DFT results

compound	space group	functional	undoped Seebeck coefficient with scattering by density of states (600 K) [μV/K]	undoped Seebeck coefficient with scattering by density of states (900 K) [μV/K]
orthorhombic bismuth selenide	Pnma, #62	HSE06 + SOC	-704	-481